According to r2SCAN+rVV10, a neutral Pb-on-Br antisite in Pb2GeBr6 (P-31m) (27-atom cell, from the pure elements) (remark: doubtful) has a formation energy of 3.14 eV.

At the MACE-MPA-0 (machine-learned potential) level, the point defect V_Ge⁰ (site 7 of 11) in ordered Ge₂.₇₅Si₀.₂₅C (Pm) (pure-element reservoirs, 48-atom supercell) shows a formation energy of -0.20 eV.

According to GGA-PBEsol, the point defect V_Ge⁰ (site 9 of 10) in SnGe₅ (tin germanide) (P1) (germanium-rich, 36 atoms/cell) has a formation energy of 1.34 eV.

At the r²SCAN level, a neutral Nb vacancy in Nb3W5 (Im-3m) (32-atom cell, Nb-rich) shows a formation energy of 5.12 eV.

At the PET-OMat-S (machine-learned potential) level, the point defect Nb_Rh⁰ in Nb-Mn-Rh compound Nb₂Mn₃Rh (P6₃/mmc) (pure-element reservoirs, 36-atom supercell) shows a formation energy of 1.30 eV.

At the HSE level, the point defect La_Ni⁰ (site 2 of 3) in ordered LaNi₂Ge₀.₅Si₁.₅ (P-4m2) (pure-element reservoirs, 30-atom supercell) (remark: doubtful: it includes the strain energy of another functional's geometry) shows a formation energy of 2.79 eV.

According to r²SCAN, a neutral Li vacancy in Na3LiI4 (Cmmm) (32-atom cell, from the pure elements) has a formation energy of 3.75 eV.

According to vdW-DF2, the point defect V_O⁰ (site 4 of 4) in CdZn₆O₇ (cadmium zinc oxide) (Imm2) (pure-element reservoirs, 28-atom supercell) (remark: doubtful: it includes the strain energy of another functional's geometry) has a formation energy of 2.61 eV.

According to PET-OMat-S (machine-learned potential), the point defect V_Ga⁰ in Ta-Mn-Ga compound TaMnGa₂ (P4/mmm) (pure-element reservoirs, 32-atom supercell) has a formation energy of 1.58 eV.

According to HSE, a neutral Cu vacancy in Rh2Cu (P-3m1) (27-atom cell, Rh-rich) (remark: doubtful: it includes the strain energy of another functional's geometry) has a formation energy of 1.84 eV.

According to r2SCAN+rVV10, the point defect V_Cs⁰ in ordered Cs₀.₅Rb₀.₅S (Imm2) (pure-element reservoirs, 32-atom supercell) has a formation energy of 3.25 eV.

According to r²SCAN, a neutral S vacancy (site 2 of 2) in La4GeAsS2 (P2/m) (32-atom cell, from the pure elements) has a formation energy of 5.26 eV.